According to r2SCAN, SnGa2Mg (P4/mmm, no. 123) has a reflectance at 450 nm of 83 %, a reflectance at 550 nm of 85 %, a reflectance at 633 nm of 87 % and a reflectance at 650 nm of 87 %. At the r2SCAN level, InMn2Y6 (Immm, no. 71) shows a mean Bader effective charge Q_B of Y of 1.05 e, a mean Bader effective charge Q_B of Mn of -1.96 e and a mean Bader effective charge Q_B of In of -2.39 e. According to r²SCAN shifted to the HSE06 gap, PdMgCsF5 (Imma, no. 74) has a direct absorption onset at α = 1 μm⁻¹ of 4.42 eV, a calculated absorption onset energy minus bandgap of 1.30 eV, a direct absorption onset at α = 10 μm⁻¹ of 7.11 eV, an α at 589 nm (direct transitions only) of 0.00 per μm and a photovoltaic efficiency limit of a 0.5 μm film from direct optical transitions of 0.8 %. According to r2SCAN, YLuN2 (R-3m, no. 166) has an energy above hull (E_hull) of 8 meV atom⁻¹, an E_coh per atom of 6.51 eV per atom and a density of 8.68 g/cm3. At the r2SCAN level, Sn2Al2PtIrY3 (Amm2, no. 38) shows a V_zz at the Al nucleus of -2.95 ×10²¹ V/m², a (V_xx − V_yy)/V_zz at the Al site of 0.40, an absolute value of the nuclear quadrupole coupling constant of aluminum of 10.4 MHz, a frequency of the uppermost Al NQR line of 3.04 MHz, a V_zz at the Sn nucleus of -15.7 ×10²¹ V/m² and a (V_xx − V_yy)/V_zz at the Sn site of 0.28. At the r2SCAN level, SnAgYS4 (Imma, no. 74) shows a shear modulus of 21.4 GPa, a Young modulus of 57.7 GPa, a Poisson ratio (ν) of 0.35, a density of 4.40 g/cm3, a bulk modulus of 63.0 GPa and a universal anisotropy of 0.91. At the r2SCAN level, AlIrRh2 (I4/mmm, no. 139) shows a 4d-projected electron count per Rh site in the occupied bands of 8.3, an occupied Rh 4d band centre relative to E_F of -3.21 eV, a 5d-projected electron count per Ir site in the occupied bands of 7.9, an occupied Ir 5d band centre relative to E_F of -3.56 eV, a 3p-projected electron count per Al site in the occupied bands of 2.1 and an occupied Al 3p band centre relative to E_F of -4.49 eV. At the r2SCAN level, YMgRh4Ga2 (P4/mmm) shows an interband contribution to ε_2 at 0.5 eV of 28, an interband contribution to ε_2 at 0.75 eV of 30, an interband contribution to ε_2 at 1 eV of 26, an interband contribution to ε_2 at 1.25 eV of 25, an interband contribution to ε_2 at 1.5 eV of 24 and an interband contribution to ε_2 at 2 eV of 23.